Simulation summary

When the gas-phase dissociation FeH2(CO)⁺ (rearranged) → FeH(CO) + H⁺ is calculated with ωB97M-V//ωB97X-D3(BJ) (remark: not checked against measurements), the dissociation energy D_0 is 8.95 eV.
When AsO2I⁻(g) → AsOI(g) + O⁻(g) is calculated with ωB97M-V//ωB97X-D3(BJ) (remark: not checked against measurements), the dissociation energy D_0 is 4.50 eV.
When the gas-phase dissociation TiMeCl3⁺ → TiCl3⁺ + CH3 is calculated with ωB97M-V//ωB97X-D3(BJ) (remark: not checked against measurements), the dissociation energy D_0 is 1.32 eV.
We ran ωB97M-V//ωB97X-D3(BJ) on the gas-phase dissociation BCl(OH)⁻ (in loosely held pieces) → BCl + OH⁻ (remark: not checked against measurements) and found that its dissociation energy D_0 is 4.90 eV.